With harmonic transition-state theory on rev-vdW-DF2, we obtain for CCCHO* → CCCO* + H* on Ru(10-15) (remark: this method missed its lab check on barriers) a log10 of the forward rate constant in s⁻¹ (200 °C) of 8.7, a log10 of the forward rate constant in s⁻¹ (300 °C) of 9.6, a log10 of the forward rate constant in s⁻¹ (400 °C) of 10.2 and a log10 of the backward rate constant in s⁻¹ (300 °C, per site at unit coverages) of 6.6.
With harmonic transition-state theory on r²SCAN+rVV10//rev-vdW-DF2, we obtain for the reaction CoCp(CO)2* + H* → Co(CO)2* + CpH* on Co/Si-terminated CoSi(100) (remark: the same calculation in rev-vdW-DF2 missed its lab check on barriers; the energy of spin polarization is rev-vdW-DF2's; only an estimate, as no saddle converged; the slab's lower magnetic state isn't used) a log10 of the forward rate constant in s⁻¹ (200 °C, per site at unit coverages) of 1.0, a log10 of the forward rate constant in s⁻¹ (300 °C, per site at unit coverages) of 3.4, a log10 of the forward rate constant in s⁻¹ (400 °C, per site at unit coverages) of 5.1 and a log10 of the backward rate constant in s⁻¹ (300 °C, per site at unit coverages) of 0.3.